Calculated properties

optB88-vdW//rev-vdW-DF2 predicts that N2H4* + Cl* → NH2NH* + HCl* over Ru(0001) at an Cl precoverage of 5.9 per nm² (A = 1.02 nm²) (remark: the same calculation in rev-vdW-DF2 missed its lab check on clean surfaces' barriers) has a reaction barrier referenced to the separately adsorbed reactants of 1.85 eV and a reverse Ea relative to isolated adsorbed products of 0.85 eV.

optB88-vdW//rev-vdW-DF2 predicts that Ir(CH2CHCH2)(CO)3* + O* → Ir(CO)3* + CH2CH(CH2)O* over Ir(211) at an O precoverage of 7.7 per nm² (A = 1.82 nm²) (remark: the same calculation in rev-vdW-DF2 missed its lab check on clean surfaces' barriers; an adsorbed state may be short-lived; it may split as it lands; an earlier saddle may be higher) has a reaction barrier referenced to the separately adsorbed reactants of 1.13 eV.